Calculated properties

When a gold adatom on rhodium (110) is calculated with GGA-PBEsol, the distance to the nearest Rh atom (at the easiest hop's saddle) is 2.56 Å, the height above the clean surface's outermost atom (at the easiest hop's saddle) is 1.64 Å, the Bader charge (at the easiest hop's saddle) is -0.21 e and the magnitude of its Hirshfeld spin moment (at the easiest hop's saddle) is 0.00 μB.